ωB97M-V//ωB97X-D3(BJ) predicts that the gas-phase dissociative electron attachment e⁻ + GaBr3(NHMe2) → GaBr2(NHMe2)⁻ + Br (remark: not checked against measurements) has a thermochemical threshold at 0 K of 1.33 eV.
ωB97M-V//ωB97X-D3(BJ) gives the gas-phase ion-pair formation e⁻ + Sn(iPr)(NMe2)3 → Sn(NMe2)3⁻ + iPr⁺ + e⁻ (remark: not checked against measurements) a thermochemical threshold at 0 K of 7.33 eV.
PBE0-D3(BJ)//ωB97X-D3(BJ) predicts that the gas-phase dissociative electron attachment e⁻ + GeH3(SiH3) → GeH3⁻ + SiH3 (remark: not checked against measurements) has a thermochemical threshold at 0 K of 1.47 eV.
CCSD(T)//ωB97X-D3(BJ) predicts that the gas-phase dissociative ionization e⁻ + SiMe2(OiPr) → SiMe2 + OiPr⁺ (rearranged) + 2 e⁻ (remark: not checked against measurements) has a thermochemical threshold at 0 K of 9.53 eV.
r2SCAN-D4//ωB97X-D3(BJ) predicts that the gas-phase dissociative electron attachment e⁻ + MoCp2F2 → MoCp2F⁻ + F (remark: not checked against measurements) has a thermochemical threshold at 0 K of 3.35 eV.
PBE0-D3(BJ)//ωB97X-D3(BJ) gives the gas-phase dissociative ionization e⁻ + Mo(EtCp)(CO)2 → Mo(EtCp)(CO) + CO⁺ + 2 e⁻ (remark: not checked against measurements) a thermochemical threshold at 0 K of 16.19 eV.
ωB97M-V//ωB97X-D3(BJ) gives the gas-phase ion-pair formation e⁻ + AsH2(SMe) → AsH(SMe)⁺ + H⁻ + e⁻ (remark: not checked against measurements) a thermochemical threshold at 0 K of 9.65 eV.
r2SCAN-D4//ωB97X-D3(BJ) predicts that the gas-phase dissociative electron attachment e⁻ + Zr(SMe)4 → Zr(SMe)3⁻ + SMe (remark: not checked against measurements) has a thermochemical threshold at 0 K of 2.60 eV.
r2SCAN-D4//ωB97X-D3(BJ) gives the gas-phase dissociative electron attachment e⁻ + YCl2(OEt) → YCl(OEt)⁻ + Cl (remark: not checked against measurements) a thermochemical threshold at 0 K of 4.40 eV.
PBE0-D3(BJ)//ωB97X-D3(BJ) predicts that the gas-phase dissociative ionization e⁻ + GaH3(PMe3) → GaH3⁺ (as loosely held pieces) + PMe3 + 2 e⁻ (remark: not checked against measurements) has a thermochemical threshold at 0 K of 11.20 eV.
r2SCAN-D4//ωB97X-D3(BJ) gives the HfBr2⁺ + Br + 2e⁻ channel in electron ionization of gaseous HfBr3 (remark: not checked against measurements) a thermochemical threshold at 0 K of 11.98 eV.
PBE0-D3(BJ)//ωB97X-D3(BJ) gives the gas-phase dissociative ionization e⁻ + Nb(NtBu)(OH) → Nb(OH) + NtBu⁺ (rearranged) + 2 e⁻ (remark: not checked against measurements; a ground state's spin is unsure) a thermochemical threshold at 0 K of 11.07 eV.
CCSD(T)//ωB97X-D3(BJ) predicts that the gas-phase ion-pair formation e⁻ + MeSH → SMe⁺ + H⁻ + e⁻ (parent molecule: methanethiol) (remark: not checked against measurements) has a thermochemical threshold at 0 K of 12.16 eV.
CCSD(T)//ωB97X-D3(BJ) gives the gas-phase dissociative electron attachment e⁻ + TiCpMe → TiMe⁻ + Cp (remark: not checked against measurements) a thermochemical threshold at 0 K of 3.76 eV.
CCSD(T)//ωB97X-D3(BJ) predicts that the TiBr⁺ + O + 2e⁻ channel in electron ionization of gaseous TiOBr (remark: not checked against measurements; some of this molecule's thresholds have a large triples correction) has a thermochemical threshold at 0 K of 14.25 eV.
B2GP-PLYP-D3(BJ)//ωB97X-D3(BJ) predicts that dissociative electron attachment to gas-phase TaO(NH2) forming NH2⁻ and TaO (remark: not checked against measurements) has a thermochemical threshold at 0 K of 3.35 eV.